CH$_3$CHCH$_2$ adsorbed on the Ir (100) facet / detailed balance with unit sticking on optB88-vdW//rev-vdW-DF2 (remark: the same calculation in rev-vdW-DF2 missed its lab check on binding energies) / common logarithm of the desorption rate coefficient k$_{des}$ in s⁻¹ at 200 °C: 0.5 / common logarithm of the desorption rate coefficient k$_{des}$ in s⁻¹ at 300 °C: 3.4 / common logarithm of the desorption rate coefficient k$_{des}$ in s⁻¹ at 400 °C: 5.4
CH$_3$Br adsorbed on the (010) surface of ScSi with mixed Sc/Si termination (lattice parameters c < a < b) / detailed balance with unit sticking on RPBE//rev-vdW-DF2 (remark: the same calculation in rev-vdW-DF2 missed its lab check on binding energies) / common logarithm of the desorption rate coefficient k$_{des}$ in s⁻¹ at 200 °C: 13.5 / common logarithm of the desorption rate coefficient k$_{des}$ in s⁻¹ at 300 °C: 13.7 / common logarithm of the desorption rate coefficient k$_{des}$ in s⁻¹ at 400 °C: 13.8
Rh(100) surface with adsorbed Rh(acac)3, acac: acetylacetonate / detailed balance with unit sticking on optB88-vdW//rev-vdW-DF2 (remark: the same calculation in rev-vdW-DF2 missed its lab check on binding energies) / common logarithm of the desorption rate coefficient k$_{des}$ in s⁻¹ at 200 °C: -9.9 / common logarithm of the desorption rate coefficient k$_{des}$ in s⁻¹ at 300 °C: -4.3 / common logarithm of the desorption rate coefficient k$_{des}$ in s⁻¹ at 400 °C: -0.5
Al(C$_2$H$_5$)$_2$F/D0_23-ZrAl$_3$(110) (Al-terminated) / detailed balance with unit sticking on rev-vdW-DF2 (remark: this method missed its lab check on binding energies; some starts fell apart, so it may be short-lived) / common logarithm of the desorption rate coefficient k$_{des}$ in s⁻¹ at 200 °C: 1.0 / common logarithm of the desorption rate coefficient k$_{des}$ in s⁻¹ at 300 °C: 4.0 / common logarithm of the desorption rate coefficient k$_{des}$ in s⁻¹ at 400 °C: 6.1
SiBrI3 adsorbed on Si-terminated ZrSi2(021) (axes c < a < b) / detailed balance with unit sticking on r2SCAN+rVV10//rev-vdW-DF2 (remark: the same calculation in rev-vdW-DF2 missed its lab check on binding energies; an adsorbed state has a lower form, perhaps behind a barrier; some starts fell apart, so it may be short-lived) / common logarithm of the desorption rate coefficient k$_{des}$ in s⁻¹ at 200 °C: 9.7 / common logarithm of the desorption rate coefficient k$_{des}$ in s⁻¹ at 300 °C: 10.9 / common logarithm of the desorption rate coefficient k$_{des}$ in s⁻¹ at 400 °C: 11.6
Al(C2H5)2(EtCp) adsorbed on Al-terminated Ni2Al3(10-11) / detailed balance with unit sticking on r2SCAN+rVV10//rev-vdW-DF2 (remark: the same calculation in rev-vdW-DF2 missed its lab check on binding energies; an adsorbate's ring lies on the surface, and has nearly left its metal) / common logarithm of the desorption rate coefficient k$_{des}$ in s⁻¹ at 200 °C: -4.6 / common logarithm of the desorption rate coefficient k$_{des}$ in s⁻¹ at 300 °C: -0.5 / common logarithm of the desorption rate coefficient k$_{des}$ in s⁻¹ at 400 °C: 2.3
SiI$_2$ on a tetragonal MoSi$_2$(110) surface terminated by both Mo and Si atoms / detailed balance with unit sticking on optB88-vdW//rev-vdW-DF2 (remark: the same calculation in rev-vdW-DF2 missed its lab check on binding energies; some starts fell apart, so it may be short-lived) / common logarithm of the desorption rate coefficient k$_{des}$ in s⁻¹ at 200 °C: -17.0 / common logarithm of the desorption rate coefficient k$_{des}$ in s⁻¹ at 300 °C: -11.1 / common logarithm of the desorption rate coefficient k$_{des}$ in s⁻¹ at 400 °C: -6.9
atomic Cl adsorbed on Al/Cu-terminated θ-CuAl2(101) / detailed balance with unit sticking on r2SCAN+rVV10//rev-vdW-DF2 (remark: the same calculation in rev-vdW-DF2 missed its lab check on binding energies) / common logarithm of the desorption rate coefficient k$_{des}$ in s⁻¹ at 200 °C: -28.0 / common logarithm of the desorption rate coefficient k$_{des}$ in s⁻¹ at 300 °C: -20.7 / common logarithm of the desorption rate coefficient k$_{des}$ in s⁻¹ at 400 °C: -15.5
SiBr$_3$CH$_3$ on Si-terminated Mo$_5$Si$_3$(110) / detailed balance with unit sticking on rev-vdW-DF2 (remark: this method missed its lab check on binding energies; an adsorbed state has a lower form, perhaps behind a barrier) / common logarithm of the desorption rate coefficient k$_{des}$ in s⁻¹ at 200 °C: 12.4 / common logarithm of the desorption rate coefficient k$_{des}$ in s⁻¹ at 300 °C: 13.1 / common logarithm of the desorption rate coefficient k$_{des}$ in s⁻¹ at 400 °C: 13.5
Al(CH3CH(CH2)CH3)2I adsorbed on Al/Cu-terminated η2-CuAl(001) (axes b < c < a) / detailed balance with unit sticking on r2SCAN+rVV10//rev-vdW-DF2 (remark: the same calculation in rev-vdW-DF2 missed its lab check on binding energies) / common logarithm of the desorption rate coefficient k$_{des}$ in s⁻¹ at 200 °C: -3.4 / common logarithm of the desorption rate coefficient k$_{des}$ in s⁻¹ at 300 °C: 0.5 / common logarithm of the desorption rate coefficient k$_{des}$ in s⁻¹ at 400 °C: 3.1
CH$_3$F/Ti$_5$Si$_3$(0001) with mixed Si/Ti termination / detailed balance with unit sticking on r2SCAN+rVV10//rev-vdW-DF2 (remark: the same calculation in rev-vdW-DF2 missed its lab check on binding energies; run without spin, with rev-vdW-DF2's change with spin added; the program warned about an electronic state) / common logarithm of the desorption rate coefficient k$_{des}$ in s⁻¹ at 200 °C: 8.5 / common logarithm of the desorption rate coefficient k$_{des}$ in s⁻¹ at 300 °C: 9.5 / common logarithm of the desorption rate coefficient k$_{des}$ in s⁻¹ at 400 °C: 10.3
CH$_3$C(CH$_2$)NH$_2$ adsorbed on the Pt (111) facet / detailed balance with unit sticking on rev-vdW-DF2 (remark: this method missed its lab check on binding energies) / common logarithm of the desorption rate coefficient k$_{des}$ in s⁻¹ at 200 °C: -1.9 / common logarithm of the desorption rate coefficient k$_{des}$ in s⁻¹ at 300 °C: 1.8 / common logarithm of the desorption rate coefficient k$_{des}$ in s⁻¹ at 400 °C: 4.3